| compound | space group | theory | formation enthalpy [eV per atom] |
|---|---|---|---|
| MoTi2Si2 | P4/mbm, no. 127 | DFT-r2SCAN | -0.76 |